Computed values

According to r2SCAN meta-GGA, KBaHfTaO6 in P4/nmm, no. 129 has a ρ of 7.64 g/cm^3 and a cohesive energy per atom of 6.70 eV atom⁻¹.
At the r2SCAN+U level, SrV2O4 in C222_1, no. 20 shows a ρ of 5.33 g/cm^3 and a formation energy ΔE_cp relative to the most competing phases of 27 meV per atom.
According to r2SCAN meta-GGA, Ca4ZrN3 in R-3m, no. 166 has a ρ of 3.13 g/cm^3, a formation energy ΔE_cp relative to the most competing phases of 61 meV per atom, a cohesive energy per atom of 4.71 eV atom⁻¹ and a N(E_F) of 0.30 per eV per atom.
At the r2SCAN meta-GGA level, LiAlW2N4 in Pnnm, no. 58 shows a ρ of 10.49 g/cm^3, a formation energy ΔE_cp relative to the most competing phases of -59 meV per atom and a cohesive energy per atom of 6.07 eV atom⁻¹.
According to r2SCAN+U, K2MgV2O7 in P4_2/mnm, no. 136 has a ρ of 2.64 g/cm^3 and a formation energy ΔE_cp relative to the most competing phases of -3 meV per atom.
According to r2SCAN meta-GGA, Cu4Zn3Si in R-3m, no. 166 has a ρ of 8.05 g/cm^3, a formation energy ΔE_cp relative to the most competing phases of 62 meV per atom, a cohesive energy per atom of 3.12 eV atom⁻¹ and a N(E_F) of 0.18 per eV per atom.
According to r2SCAN meta-GGA, Cs4Rb4Au7Br in P-43m, no. 215 has a ρ of 6.47 g/cm^3 and a formation energy ΔE_cp relative to the most competing phases of 24 meV per atom.
At the r2SCAN meta-GGA level, LiPt2Al4 in P4/mmm shows a ρ of 7.86 g/cm^3, a formation energy ΔE_cp relative to the most competing phases of 6 meV per atom, a cohesive energy per atom of 4.84 eV atom⁻¹ and a N(E_F) of 0.30 per eV per atom.
According to r2SCAN meta-GGA, Ca4Pb3Ti3Ta5O24F3 in P1, no. 1 has a ρ of 6.71 g/cm^3, a formation energy ΔE_cp relative to the most competing phases of 38 meV per atom and a cohesive energy per atom of 6.46 eV atom⁻¹.
According to r2SCAN+U, Na5Mn2AlF12 in P-1, no. 2 has a ρ of 3.25 g/cm^3 and a formation energy ΔE_cp relative to the most competing phases of 42 meV per atom.
According to r2SCAN+U, wolframite-type NiMoO4 has a ρ of 5.69 g/cm^3 and a formation energy ΔE_cp relative to the most competing phases of -65 meV per atom.
According to r2SCAN meta-GGA, Ti3TaFe2NiIrAs4 in Pmm2, no. 25 has a ρ of 8.89 g/cm^3, a formation energy ΔE_cp relative to the most competing phases of 39 meV per atom and a cohesive energy per atom of 5.23 eV atom⁻¹.